CsLiUCl5 (space group C2/c)
functional: r2SCAN+U
magnetisation: 0.13 T

BaBi(CO3)2 (space group C2/c)
functional: r²SCAN
field gradient Vzz (Ba): 8.08 ×10²¹ V/m²
field gradient's asymmetry (Ba): 0.48
quadrupole coupling size (Ba): 46.1 MHz
highest NQR line (Ba): 23.9 MHz
field gradient Vzz (Bi): -130 ×10²¹ V/m²
field gradient's asymmetry (Bi): 0.16